Calculated properties

[transition-state theory on r2SCAN+rVV10] monoclinic HfO2(-111) ALD starting surface with 2.3 terminal hydroxyls and 2.3 bridging hydroxyls (OH) per nm², reaction O-H* + Fe(iPr-amd)2 → O-Fe(iPr-amd)* + HiPr-amd (first ligand exchange; iPr-amd = N,N'-diisopropylacetamidinato), surface supercell of 1.31 nm² (remark: this method missed its lab check on barriers; crowded by its periodic images; the products lie above the transition state): log10(k/s⁻¹) from the adsorbed state at 100 °C = 7.3, log10(k/s⁻¹) from the adsorbed state at 200 °C = 8.5, log10(k/s⁻¹) from the adsorbed state at 300 °C = 9.3, log10(k/s⁻¹) from the adsorbed state at 400 °C = 9.9
[transition-state theory on HSE06-D3(BJ)//r2SCAN+rVV10] wurtzite-type ZnO(10-10), clean surface, ligand transfer O* + WOF4 → O-WOF3* + F*, which hands F to a top Zn atom (originally bonded to 3 O), cell area 1.34 nm² (remark: not checked against measurements; a higher saddle may lie on the way): log10(k/s⁻¹) from the adsorbed state at 150 °C = 6.2, log10(k/s⁻¹) from the adsorbed state at 250 °C = 7.5, log10(k/s⁻¹) from the adsorbed state at 350 °C = 8.3
[transition-state theory on HSE06-D3(BJ)//r2SCAN+rVV10] otherwise H-covered Si(110), reaction SnH3* + H* → SnH2* + H2(g) (elimination from an adsorbed fragment; the group's H leaves with the other site's H) at two bonded surface atoms (Si-SnH3 and Si-H), 1.25 nm² cell (remark: not checked against measurements): log₁₀(k/s⁻¹) for barrier crossing at 400 °C = -0.9, log₁₀(k/s⁻¹) for barrier crossing at 600 °C = 2.4, log₁₀(k/s⁻¹) for barrier crossing at 800 °C = 4.5, log₁₀(k/s⁻¹) for barrier crossing at 1000 °C = 5.9
[transition-state theory on RPBE//r2SCAN+rVV10] chlorinated α-Al2O3(0001) with terminal Cl at 5.1 nm⁻² and bridging OH at 5.1 nm⁻², reaction O-H* + Ti(OiPr)4 → O-Ti(OiPr)3* + iPrOH (first ligand exchange), surface supercell of 1.37 nm² (remark: r2SCAN+rVV10 missed its lab check on barriers; a higher saddle may lie on the way; a lower path may exist; the saddle covers only a later part of the step): log10 k (s⁻¹) for barrier crossing starting from an intermediate, 100 °C = -64.4, log10 k (s⁻¹) for barrier crossing starting from an intermediate, 200 °C = -47.9, log10 k (s⁻¹) for barrier crossing starting from an intermediate, 300 °C = -37.2, log10 k (s⁻¹) for barrier crossing starting from an intermediate, 400 °C = -29.7
[transition-state theory on rev-vdW-DF2//r2SCAN+rVV10] (110) surface of GaP, otherwise clean, reaction Ga(C2H5)2* → GaC2H5* + H* + C2H4(g) (β-hydride elimination; the group's β H atom goes to a surface Ga atom that is three or more bonds from its site) at two bonded surface atoms (Ga-H and P-Ga(C2H5)2), simulation cell of area 1.25 nm² (remark: not checked against measurements; the products lie above the transition state): log₁₀(k/s⁻¹) for barrier crossing at 400 °C = 4.4, log₁₀(k/s⁻¹) for barrier crossing at 550 °C = 5.9, log₁₀(k/s⁻¹) for barrier crossing at 700 °C = 6.9
[transition-state theory on RPBE//r2SCAN+rVV10] adsorbate-free Ir(111), reaction OMe* → H2C=O* + H* (ligand's decomposition on a metal; following MeOH → OMe* + H), surface supercell of 1.02 nm²: log10 of the rate constant in s⁻¹ at 100 °C = 10.8, log10 of the rate constant in s⁻¹ at 200 °C = 11.2, log10 of the rate constant in s⁻¹ at 300 °C = 11.4, log10 of the rate constant in s⁻¹ at 400 °C = 11.6
[transition-state theory on ωB97M-V//r2SCAN+rVV10] LaF3(0001), ligand transfer F* + AlH(CH3)2 → H* + AlF(CH3)2, which hands H to a top La atom (originally bonded to 9 F), 1.33 nm² cell (remark: r2SCAN+rVV10 missed its lab check on barriers; a higher saddle may lie on the way; a lower path may exist; other bonds change too; the barrier may be largely the molecule's release from another site; the products lie above the transition state; the saddle may be that of another motion): log10(k/s⁻¹) from the adsorbed state at 150 °C = 0.4, log10(k/s⁻¹) from the adsorbed state at 250 °C = 2.5, log10(k/s⁻¹) from the adsorbed state at 350 °C = 3.9
[transition-state theory on ωB97M-V//r2SCAN+rVV10] Ge(100) (2×1) surface with two H per dimer, one on each dimer atom, reaction Ge-H* + Si2Cl6 → Ge-Si(SiCl3)Cl2* + HCl (ligand exchange on a hydrogen-ended surface; SiCl3 = trichlorosilyl), surface supercell of 1.28 nm² (remark: not checked against measurements): log10(k/s⁻¹) from the adsorbed state at 300 °C = -3.1, log10(k/s⁻¹) from the adsorbed state at 400 °C = -0.7
[transition-state theory on r2SCAN+rVV10] a-SiO2 with 4.1 OH/nm², etch step (*O)3SiF + HF(g) + NH3(g) → (*O)2SiF2 + *OH + NH3(g) (HF breaking the Si-O back bond, with NH3 as the proton's relay), initial bond lengths at one Si site: Si–F 1.59 Å, Si–O 1.60, 1.63, 1.63 Å, cell area 1.45 nm² (remark: this method missed its lab check on barriers; one patch of a glass that a learned potential made; one site of one small amorphous model; the products lie above the transition state; the reference surface relaxed to a lower form; the surface is metastable, as it has a lower form): log10(k/s⁻¹) from the adsorbed state at 25 °C = 4.4, log10(k/s⁻¹) from the adsorbed state at 250 °C = 8.2, log10(k/s⁻¹) from the adsorbed state at 600 °C = 10.2
[transition-state theory on HSE06-D3(BJ)//r2SCAN+rVV10] hydroxylated β-Ga2O3(010) with a terminal-OH coverage of 5.8 per nm² and a bridging-OH coverage of 5.8 per nm², reaction O-GaEt2* + O3 → O-GaEt(CH2CH2-OOOH)* (oxidant's insertion; following O-H* + GaEt3 → O-GaEt2* + C2H6; the grafted Ga is bonded to one O and one OH of the surface), surface supercell of 1.37 nm² (remark: not checked against measurements; a higher saddle may lie on the way; a lower path may exist; an electron probably moves on adsorption; one determinant describes ozone poorly; the surface has already gained unpaired spins): log10(k/s⁻¹) from the adsorbed state at 100 °C = -5.0, log10(k/s⁻¹) from the adsorbed state at 200 °C = -1.3, log10(k/s⁻¹) from the adsorbed state at 300 °C = 1.2, log10(k/s⁻¹) from the adsorbed state at 400 °C = 2.9
[transition-state theory on RPBE//r2SCAN+rVV10] otherwise clean GaSb(110), reaction C2H5* + H* → C2H6(g) (recombinative desorption) at two top atoms that face each other across a trough (Ga-C2H5 and Sb-H), 1.58 nm² cell (remark: r2SCAN+rVV10 missed its lab check on barriers): log10 of the rate constant in s⁻¹ at 400 °C = 5.1, log10 of the rate constant in s⁻¹ at 550 °C = 6.5, log10 of the rate constant in s⁻¹ at 700 °C = 7.4
[transition-state theory on HSE06-D3(BJ)//r2SCAN+rVV10] otherwise clean InP(110), reaction SiH3* → SiH2* + H* (decomposition of an adsorbed fragment; the group's H moves to a surface P atom that is three or more bonds from its site, and its Si atom bonds to a surface In atom that is two bonds from its site) at two bonded surface atoms (In-SiH3 and P-H), 1.47 nm² cell (remark: r2SCAN+rVV10 missed its lab check on barriers): log10 of the rate constant in s⁻¹ at 400 °C = 1.6, log10 of the rate constant in s⁻¹ at 550 °C = 3.6, log10 of the rate constant in s⁻¹ at 700 °C = 4.9
[transition-state theory on r2SCAN+rVV10] MgCl2(10-14), ligand transfer Cl* + SiI(CH3)3 → I* + SiCl(CH3)3, which hands I to a top Mg atom (originally bonded to 5 Cl), 1.56 nm² cell (remark: this method missed its lab check on barriers): log10(k/s⁻¹) from the adsorbed state at 150 °C = -1.7, log10(k/s⁻¹) from the adsorbed state at 250 °C = 1.0, log10(k/s⁻¹) from the adsorbed state at 350 °C = 2.8
[transition-state theory on RPBE//r2SCAN+rVV10] zb-ZnS(110) with 1 ML H2S (one per top Zn), a third of the H2S dissociated to SH + H, etch step *Zn + *SH + HF(g) + H2O(g) → *Zn-F + H2O(g) + H2S(g) (HF turning SH into H2S, with H2O as the proton's relay), cell area 1.22 nm² (remark: not checked against measurements; a lower path may exist; the products lie above the transition state; the reference surface relaxed to a lower form): log10(k/s⁻¹) from the adsorbed state at 25 °C = -7.1, log10(k/s⁻¹) from the adsorbed state at 250 °C = 1.0, log10(k/s⁻¹) from the adsorbed state at 600 °C = 5.3
[transition-state theory on HSE06-D3(BJ)//r2SCAN+rVV10] clean Si0.75Ge0.25(001)-(2×1) at the in-plane lattice constant of Si (−1.0% strain), reaction Te (adatom) + Si (top layer) → Te (top layer) + Si (adatom) (an adatom's exchange into the top layer), surface supercell of 2.36 nm² (remark: not checked against measurements; a bare dimer is flat rather than buckled in some state; one random arrangement of the alloy; this method's largest rise lies between other states): log10 k (s⁻¹) for barrier crossing starting from an intermediate, 400 °C = -0.8, log10 k (s⁻¹) for barrier crossing starting from an intermediate, 600 °C = 2.4, log10 k (s⁻¹) for barrier crossing starting from an intermediate, 800 °C = 4.4, log10 k (s⁻¹) for barrier crossing starting from an intermediate, 1000 °C = 5.7
[transition-state theory on HSE06-D3(BJ)//r2SCAN+rVV10 with a ωB97M-V cluster correction] β-Si3N4(0001) with a mixed termination of 6.0 NH2 nm⁻² and 6.0 NH nm⁻², etch step (*N)2(*NH)Si(SH) + HF(g) + H2O(g) → (*N)2(*NH)SiF + H2O(g) + H2S(g) (HF replacing SH, with H2O as the proton's relay), in-plane cell area of 1.50 nm² (remark: r2SCAN+rVV10 missed its lab check on barriers; a barrierless path may exist; a higher saddle may lie on the way): log10(k/s⁻¹) for barrier crossing from the adsorbed state at 25 °C = -21.7, log10(k/s⁻¹) for barrier crossing from the adsorbed state at 250 °C = -6.7, log10(k/s⁻¹) for barrier crossing from the adsorbed state at 600 °C = 1.3
[transition-state theory on HSE06-D3(BJ)//r2SCAN+rVV10] a-Si2N2O slab carrying 1.7 NH2, 3.4 OH and 3.4 NH per nm² of surface, etch step (*NH)2(*O)Si(OH) + HF(g) + H2O(g) → (*NH)2(*O)SiF + H2O(g) + H2O(g) (HF replacing OH, with H2O as the proton's relay), reacting Si: initial d(Si-O) = 1.62, 1.66 Å, d(Si-N) = 1.70, 1.73 Å, 1.62 Å bond broken, 1.18 nm² supercell (remark: r2SCAN+rVV10 missed its lab check on barriers; a higher saddle may lie on the way; its edge-sharing tetrahedra may be unusually reactive; one patch of a glass that a learned potential made; one site of one small amorphous model; the saddle may be that of another motion; the surface is metastable, as it has a lower form): log10(k/s⁻¹) for barrier crossing from the adsorbed state at 25 °C = -13.2, log10(k/s⁻¹) for barrier crossing from the adsorbed state at 250 °C = -2.6, log10(k/s⁻¹) for barrier crossing from the adsorbed state at 600 °C = 2.9
[transition-state theory on ωB97M-V//r2SCAN+rVV10] hexagonal La2O3(0001) hydroxylated to 10.0 OH/nm², reaction O-H* + O-AlEt2* → (O)2AlEt* + C2H6 (later ligand exchange; following O-H* + AlEt3 → O-AlEt2* + C2H6; the grafted Al is bonded to one O and one OH of the surface), surface supercell of 1.20 nm² (remark: r2SCAN+rVV10 missed its lab check on barriers; may be largely strain; other bonds change too): log10 of the rate constant in s⁻¹ at 100 °C = -3.2, log10 of the rate constant in s⁻¹ at 200 °C = 0.2, log10 of the rate constant in s⁻¹ at 300 °C = 2.5, log10 of the rate constant in s⁻¹ at 400 °C = 4.0
[transition-state theory on rev-vdW-DF2//r2SCAN+rVV10] amorphous AlF3, ligand transfer F* + Hacac → acac* + HF, which hands acac to a top Al atom (originally bonded to 5 F), 1.39 nm² cell (remark: r2SCAN+rVV10 missed its lab check on barriers; a higher saddle may lie on the way; a lower path may exist; one site of one small amorphous model; the barrier may be largely the molecule's release from another site; the products lie above the transition state): log10(k/s⁻¹) from the adsorbed state at 150 °C = -4.1, log10(k/s⁻¹) from the adsorbed state at 250 °C = -0.7, log10(k/s⁻¹) from the adsorbed state at 350 °C = 1.6
[transition-state theory on rev-vdW-DF2//r2SCAN+rVV10] adsorbate-free Al(111), reaction Ti(NMe2)3* → Ti(NMe2)2* + NMe2* (further dissociation; following Ti(NMe2)4 → Ti(NMe2)3* + NMe2*; the grafted Ti is bonded to three Al of the surface), surface supercell of 1.10 nm² (remark: not checked against measurements; a structure isn't fully relaxed): log10 of the rate constant in s⁻¹ at 100 °C = 3.1, log10 of the rate constant in s⁻¹ at 200 °C = 5.1, log10 of the rate constant in s⁻¹ at 300 °C = 6.4, log10 of the rate constant in s⁻¹ at 400 °C = 7.3
[transition-state theory on rev-vdW-DF2//r2SCAN+rVV10] ZnF2(110), ligand transfer F* + Hacac → acac* + HF, which hands acac to a top Zn atom (originally bonded to 5 F), cell area 1.65 nm² (remark: r2SCAN+rVV10 missed its lab check on barriers; a lower path may exist; the products lie above the transition state): log10(k/s⁻¹) from the adsorbed state at 150 °C = 1.5, log10(k/s⁻¹) from the adsorbed state at 250 °C = 3.7, log10(k/s⁻¹) from the adsorbed state at 350 °C = 5.2
[transition-state theory on HSE06-D3(BJ)//r2SCAN+rVV10] bare Cu2O(111), reaction ZnEt2 → ZnEt* + Et* (dissociative adsorption), simulation cell of area 1.24 nm² (remark: r2SCAN+rVV10 missed its lab check on barriers; the reference surface relaxed to a lower form): log10(k/s⁻¹) from the adsorbed state at 100 °C = 8.8, log10(k/s⁻¹) from the adsorbed state at 200 °C = 9.9, log10(k/s⁻¹) from the adsorbed state at 300 °C = 10.5, log10(k/s⁻¹) from the adsorbed state at 400 °C = 11.0
[transition-state theory on r2SCAN+rVV10] fluorinated (111) surface of cubic bixbyite In2O3, 3.4 F atoms/nm², ligand transfer F* + SiBr4 → Br* + SiFBr3, which hands Br to a top In atom (originally bonded to 3 O and 3 F), cell area 1.78 nm² (remark: this method missed its lab check on barriers; a higher saddle may lie on the way; a lower path may exist; the barrier may be largely the molecule's release from another site; the reagent may bind far more strongly at the surface's O): log10(k/s⁻¹) from the adsorbed state at 150 °C = -0.6, log10(k/s⁻¹) from the adsorbed state at 250 °C = 2.0, log10(k/s⁻¹) from the adsorbed state at 350 °C = 3.8
[transition-state theory on RPBE//r2SCAN+rVV10] AlN(000-1)-(2×2)-Al_ad, clean surface, reaction N2H4(g) → N2H3* + H* (dissociative adsorption; N2H3 goes to the Al adatom and H to the N rest atom) at an adatom and the nearest rest atom (bare Al and bare N), surface supercell of 1.00 nm² (remark: r2SCAN+rVV10 missed its lab check on barriers): log10(k/s⁻¹) from the adsorbed state at 1100 °C = 10.9, log10(k/s⁻¹) from the adsorbed state at 1350 °C = 11.1, log10(k/s⁻¹) from the adsorbed state at 1600 °C = 11.3
[transition-state theory on RPBE//r2SCAN+rVV10] bare TiN(100), reaction TiCl3* → TiCl2* + Cl* (further dissociation; following TiCl4 → TiCl3* + Cl*; the grafted Ti is bonded to one N of the surface), 1.16 nm² cell (remark: not checked against measurements): log10 of the rate constant in s⁻¹ at 100 °C = -2.0, log10 of the rate constant in s⁻¹ at 200 °C = 1.1, log10 of the rate constant in s⁻¹ at 300 °C = 3.2, log10 of the rate constant in s⁻¹ at 400 °C = 4.6
[transition-state theory on rev-vdW-DF2//r2SCAN+rVV10] clean Si(001)-2×1, reaction SnH4(g) → SnH3* + H* (dissociative adsorption) at neighbouring atoms of two dimers in one row (bare Ge and bare Ge), 2.36 nm² cell (remark: r2SCAN+rVV10 missed its lab check on barriers; a barrierless path may exist; a state with two lone dangling bonds may have a lower, spin-polarized form): log10(k/s⁻¹) from the adsorbed state at 400 °C = 9.4, log10(k/s⁻¹) from the adsorbed state at 600 °C = 9.9
[transition-state theory on RPBE//r2SCAN+rVV10] Ta(110) with 0.8 Cl per nm² on its terrace, etch step *Ta + *Cl → TaCl(g) (the Ta is an adatom, and takes Cl from the terrace), 1.23 nm² cell (remark: not checked against measurements; a higher saddle may lie on the way; the products lie above the transition state): log10 of the rate constant for crossing the barrier (in s⁻¹) at 25 °C = 2.9, log10 of the rate constant for crossing the barrier (in s⁻¹) at 250 °C = 7.2, log10 of the rate constant for crossing the barrier (in s⁻¹) at 600 °C = 9.5
[transition-state theory on rev-vdW-DF2//r2SCAN+rVV10] amorphous InGaZnO4 with 6.9 OH per nm², reaction O-H* + In(NMe2)3 → O-In(NMe2)2* + HNMe2 (first ligand exchange), 1.16 nm² cell (remark: r2SCAN+rVV10 missed its lab check on barriers; a barrierless path may exist; a higher saddle may lie on the way; a lower path may exist; one patch of a glass that a learned potential made; the products lie above the transition state): log10(k/s⁻¹) from the adsorbed state at 100 °C = 4.0, log10(k/s⁻¹) from the adsorbed state at 200 °C = 5.9, log10(k/s⁻¹) from the adsorbed state at 300 °C = 7.1, log10(k/s⁻¹) from the adsorbed state at 400 °C = 8.0
[transition-state theory on HSE06-D3(BJ)//r2SCAN+rVV10] amorphous AlOF, ligand transfer F* + HCOOH → HCOO* + HF, which hands HCOO to a top Al atom (originally bonded to 4 F and 2 O), cell area 1.39 nm² (remark: r2SCAN+rVV10 missed its lab check on barriers; a higher saddle may lie on the way; one site of one small amorphous model; other bonds change too; the barrier may be largely the molecule's release from another site; the products lie above the transition state; the starting site has a lower form): log10(k/s⁻¹) from the adsorbed state at 150 °C = -14.0, log10(k/s⁻¹) from the adsorbed state at 250 °C = -8.9, log10(k/s⁻¹) from the adsorbed state at 350 °C = -5.4
[transition-state theory on RPBE//r2SCAN+rVV10] bare Pd(111), reaction WCl5 → WCl4* + Cl* (dissociative adsorption), 1.05 nm² cell (remark: r2SCAN+rVV10 missed its lab check on barriers; its electronic state is in doubt): log10(k/s⁻¹) from the adsorbed state at 100 °C = 10.7, log10(k/s⁻¹) from the adsorbed state at 200 °C = 11.2, log10(k/s⁻¹) from the adsorbed state at 300 °C = 11.5, log10(k/s⁻¹) from the adsorbed state at 400 °C = 11.7
[transition-state theory on rev-vdW-DF2//r2SCAN+rVV10] otherwise clean InAs(001)-β2(2×4), reaction C2H5* → H* + C2H4(g) (β-hydride elimination; the group's β H atom goes to a surface As atom that is bonded to its site) at a threefold atom at the trench's edge and the dimer atom that it bears (In-C2H5 and bare As), 2.96 nm² cell (remark: not checked against measurements): log10(k/s⁻¹) from the start of the reaction path at 400 °C = 3.9, log10(k/s⁻¹) from the start of the reaction path at 550 °C = 5.5, log10(k/s⁻¹) from the start of the reaction path at 700 °C = 6.7